Simulation summary

* cyclo[CCHCHCHCH]_ad → CHCHCHCHC_ad on the (111) surface of Ni: r2SCAN+rVV10//rev-vdW-DF2 (remark: the same calculation in rev-vdW-DF2 missed its lab check) intrinsic activation energy of the surface step, from the adsorbed reactant 0.61 eV
* the reaction Al(CH3)2Cl2* → Al(CH3)2Cl* + Cl* on Al-terminated Al3Ta(110): RPBE//rev-vdW-DF2 (remark: an earlier saddle may be higher) intrinsic activation energy of the surface step, from the adsorbed reactant 0.73 eV